rhombohedral Al4 Mn1 Ni2 in R-3m, neutral Ni vacancy defect (Vac_Ni), 28-atom supercell / r2SCAN+rVV10 / DOS within ~0.4 eV of EF: 0.391 states/eV per atom / spin polarisation near the Fermi level: -18.69 % / net magnetic moment of the simulation cell (spin only): 12.42 Bohr magnetons / largest local spin magnetic moment μ_spin: 3.374 Bohr magnetons
cubic Ir1 Pt1 Si1 in F-43m, Si-site Ge (Ge_Si), 1 out of 8 / vdW-DF3-opt1 / DOS within ~0.4 eV of EF: 0.324 states/eV per atom